First-principles data

Within vdW-DF-cx, Cs2OsO2F4 (space group C2/m) is found to have a computed E$_g$^dir of 1.244 eV.